Crystal & Space group & System & Functional & Remark & Result \\
\hline
Sr$_{4}$PbSe$_{5}$ & I4/m, no. 87 & point defect V$_{Sr}^{0}$, 30-atom supercell, referenced to the pure elements & HSE06 & - & formation energy 6.76 eV \\
MnCoAlB$_{2}$ & Amm2, no. 38 & - & HSEsol & - & density of states within about 0.2 eV of the Fermi level 0.274 states/eV per atom \\
MnCo$_{4}$Ni$_{4}$ & - & (100) thin film, thickness ≈ 11 Å, indices referred to the ordered cell, Pd substituted for the outermost Ni & PBEsol & - & magnetic moment 1.34 μB per atom \\
SrAuAg & Pnma, no. 62 & - & PBEsol & - & density of states within about 0.4 eV of the Fermi level 0.344 states/eV per atom \\
C15 TiCo$_{2}$ & - & point defect Pb$_{Ti}$, 1 of 8 replaced & LDA & - & density of states within about 0.4 eV of the Fermi level 1.432 states/eV per atom \\
Ca$_{4}$AuZn & P4/mmm, no. 123 & - & r2SCAN & - & formation energy -0.38 eV per atom \\
Ca$_{2}$ZnNAs & P2$_{1}$/m, no. 11 & - & PBEsol & - & volume 19.1 Å³ per atom \\
Zr$_{2}$PS$_{2}$ & R$\bar{3}$m, no. 166 & point defect Cl$_{S}$, 1 of 14 replaced & r2SCAN+SOC & doubtful: it includes the strain energy of another functional's geometry & substitution energy -0.41 eV \\
Au$_{2}$Sb & P6$_{3}$/mmc, no. 194 & point defect Si$_{Sb}$, 1 of 8 replaced & rMS-RPBEl & doubtful: it includes the strain energy of another functional's geometry & substitution energy 0.41 eV \\
MgHfZrZn & P4mm, no. 99 & - & HSE06 & - & calculated band gap 0.00 eV \\
Mg3Y3Cu2Zn & P31m & - & r2SCAN & - & lattice constant a 7.493 Å; lattice constant c 4.023 Å \\
(0001) Ni3Ti-type TiPt$_{3}$ surface & - & 15.7 Å thick film & optB88-vdW & - & density of states within about 0.2 eV of the Fermi level 0.506 states/eV per atom \\
Ta$_{3}$AlB$_{8}$ & P6/mmm, no. 191 & - & HSE06 & doubtful: the average over energy may be far from the value at the Fermi level itself, and can even change the other way & density of states within about 0.4 eV of the Fermi level 0.203 states/eV per atom \\
WMoRu$_{5}$Co & Amm2, no. 38 & - & r2SCAN & - & lattice constant a 4.284 Å; lattice constant b 5.417 Å; lattice constant c 9.376 Å \\
BaAgBiS3 & P21/m & - & PBEsol & - & volume 25.4 Å³ per atom \\
Hf$_{2}$SnS$_{4}$Se$_{2}$ & P$\bar{3}$m1, no. 164 & point defect P$_{Se}$, 1 of 8 replaced & r2SCAN+D3(BJ)-ATM & - & substitution energy 1.85 eV \\
(101) La$_{4}$YGa$_{5}$ surface & P4/mmm, no. 123 & 10.8 Å thick film & r2SCAN & - & mean distance to the nearest neighbour 2.939 Å; distance between the film's outermost nuclei 11.00 Å; shortest distance between two atoms 2.569 Å \\
Hf$_{6}$NbC$_{7}$ & R$\bar{3}$m, no. 166 & - & r2SCAN+rVV10 & - & density of states within about 0.4 eV of the Fermi level 0.178 states/eV per atom \\
Y$_{3}$PtIn$_{3}$Sn$_{2}$ & - & (10$\bar{1}$0) thin film, ~13 Å thick, indexed on the ordered crystal's axes & TM & - & work function 3.53 eV \\
MgRh$_{6}$Si$_{4}$ & P$\bar{6}$m2, no. 187 & point defect Sb$_{Si}$ (9-fold site), 1 of 12 replaced & r2SCAN+SOC & doubtful: it includes the strain energy of another functional's geometry & substitution energy 1.74 eV \\
ZrV$_{4}$Mo & F$\bar{4}$3m, no. 216 & point defect Nb$_{V}$, 1 of 16 replaced & r2SCAN & - & lattice constant a 7.187 Å; mean distance from the doped site to its 6 nearest neighbours 2.603 Å; change in volume per atom 1.467 % \\
Nb2RuTe4 & - & (110) film, about 11 Å thick (on the ordered crystal's own axes), with Se for the outermost Te & SCAN+rVV10 & - & density of states within about 0.2 eV of the Fermi level 0.357 states/eV per atom \\
Ti5MoZn4 & P4/mmm & - & PBEsol & - & elastic constant C33 162.5 GPa; elastic constant C44 74.12 GPa; Poisson's ratio (Hill average) 0.318; longitudinal speed of sound in a polycrystal 5.613 km/s; transverse speed of sound in a polycrystal 2.897 km/s; elastic Debye temperature 391.0 K \\
Ag2SiSeTe2 & Cmc21 & - & HSE06 & - & calculated band gap 1.17 eV \\